{"formula": "Ni atom dissolved interstitially in amorphous Zn2SiO4", "case": "charge +1, mean over cells' lowest sites", "xc": "DFT (r2SCAN)", "remark": "a learned potential made the glass", "Bader charge on the Ni atom [e]": 0.79, "total magnetic moment [μB]": 1}
{"formula": "Ta5N6", "sg": "P63/mcm", "case": "Ni on Ta's site, the lowest of the inequivalent sites", "xc": "DFT (r2SCAN)", "Bader charge on Ni [e]": 1.07, "magnetic moment on the Ni atom [μB]": 1.40, "relaxation volume [Å3]": -2.1, "minimum Ni-N distance [Å]": 2.13}
{"formula": "Ni atom dissolved interstitially in amorphous ZrSiO4", "case": "charge +3, mean over cells' lowest sites", "xc": "DFT (r2SCAN)", "remark": "a learned potential made the glass; charge or spin leaves the guest in some cells; an electronic state is unsure", "Bader charge on the Ni atom [e]": 1.40, "total magnetic moment [μB]": 1}
{"formula": "an extra Ni atom in amorphous InGaZnO4", "case": "charge +2, mean over cells", "xc": "DFT (r2SCAN)", "remark": "a learned potential made the glass", "Bader charge of Ni in the initial state of the migration [e]": 1.27, "total spin magnetic moment at the initial NEB endpoint [μB]": 2, "distance between Ni and the closest neighboring atom in the initial configuration for migration [Å]": 1.99, "network deformation energy of the glass in the initial configuration of the diffusion hop [eV]": 2.72}
{"formula": "an extra Ni atom in amorphous SiO2 of low density", "case": "charge +1, mean over cells' lowest sites", "xc": "DFT (r2SCAN)", "remark": "the glass is a bond-switching model", "Bader charge on the Ni atom [e]": 0.77, "total magnetic moment [μB]": 1}